compound  space group  method  result
tetragonal Rb2TlMg2Br7  I4/mmm  r2SCAN+rVV10  ab-plane hole mass 2.9 m0; m_h* (∥ c) 16 m0
rhombohedral RbSb(AsO4)2  R-3  r²SCAN  ab-plane hole mass 6.4 m0; m_h* (∥ c) 2.5 m0
trigonal ordered BiSeI0.5Cl0.5  P3m1  r2SCAN+rVV10  ab-plane hole mass 1.2 m0; m_h* (∥ c) 4.8 m0
orthorhombic NaCa2GaF8  Cmmm  r²SCAN  a-axis hole mass m_h,a 7.3 m0; hole mass along the b-axis 21 m0
rhombohedral LuCd2SbO6  R3  r²SCAN  ab-plane hole mass 3.3 m0; m_h* (∥ c) 6.1 m0
rhombohedral CoHfF6  R-3m  r2SCAN+U  ab-plane hole mass 33 m0; m_h* (∥ c) 33 m0
orthorhombic C3H3O2Br  Cmc2_1  r2SCAN+rVV10  a-axis hole mass m_h,a 3.0 m0; m_h* (∥ c) 3.9 m0; hole mass along the b-axis 23 m0
Cs3Y2BiSe6  C2/m  r2SCAN+rVV10  effective mass of holes at 2° to the a-axis 0.96 m0; hole mass along the b-axis 0.98 m0; m_h* (2° from c*) 7.8 m0
tetragonal manganese gallium sulfide (MnGa2S4)  I-4  r²SCAN  ab-plane hole mass 2.6 m0; m_h* (∥ c) 2.4 m0
monoclinic TlPuV2O8  C2/m  r²SCAN  hole mass along the b-axis 1.5 m0; effective mass of holes at 4° to the a-axis 7.4 m0; m_h* (4° from c*) 18 m0
triclinic C9H8N2O  P-1  r2SCAN+rVV10  effective mass of holes at 26° to the a-axis 1.5 m0; effective hole mass 17° away from the [111] direction 3.0 m0; effective hole mass 17° away from the [01−1] direction 6.8 m0
triclinic LiMn2O2(SO4)2  P1  r2SCAN+U  effective hole mass 11° away from the [10−1] direction 2.0 m0; effective hole mass 4° away from the [101] direction 2.8 m0; hole effective mass perpendicular to the ac plane 42 m0
orthorhombic CaYAgTe2Se  Cmcm  r2SCAN+rVV10  m_h* (∥ c) 0.41 m0; hole mass along the b-axis 0.70 m0; a-axis hole mass m_h,a 0.80 m0
GaSeBr7  Pc  r2SCAN+rVV10  effective hole mass 30° away from the [101] direction 2.3 m0; hole mass along the b-axis 9.4 m0; effective hole mass 12° away from the [10−1] direction 11 m0
Ba9Y2Si6O24  R-3  r²SCAN  ab-plane hole mass 14 m0; m_h* (∥ c) 10 m0
monoclinic CmS2  P2_1/c  r²SCAN  m_h* (∥ c) 0.24 m0; hole mass along the b-axis 0.47 m0; a-axis hole mass m_h,a 6.8 m0
rhombohedral K2ScIO6  R-3m  r²SCAN  ab-plane hole mass 2.9 m0
Ni4AmO8  C2/m  r2SCAN+U  effective mass of holes at 3° to the a-axis 1.7 m0; hole mass along the b-axis 2.7 m0; m_h* (3° from c*) 4.8 m0
Rb2Sc4O7  P-31m  r²SCAN  ab-plane hole mass 2.8 m0; m_h* (∥ c) 4.6 m0
rhombohedral K3AuS2  R-3c  r2SCAN+rVV10  ab-plane hole mass 24 m0; m_h* (∥ c) 4.8 m0
monoclinic VSb2Se4  C2/m  r2SCAN+rVV10  hole mass along the b-axis 2.1 m0; valence-band hole effective mass at an angle of 10° to the reciprocal axis a* 3.0 m0; hole band mass in a direction inclined at 10° to [001] 8.7 m0
monoclinic ordered Sc0.125Ga0.875N  Cm  r²SCAN  effective mass of holes at 3° to the a-axis 1.4 m0; hole mass along the b-axis 2.0 m0; m_h* (3° from c*) 2.2 m0
orthorhombic MgScAlO4  Imma  r²SCAN  a-axis hole mass m_h,a 0.88 m0; m_h* (∥ c) 3.3 m0; hole mass along the b-axis 19 m0
monoclinic MnGa2MoO6  C2/c  r2SCAN+U  effective hole mass 12° away from the [101] direction 4.8 m0; hole mass along the b-axis 6.3 m0; effective hole mass 21° away from the [10−1] direction 13 m0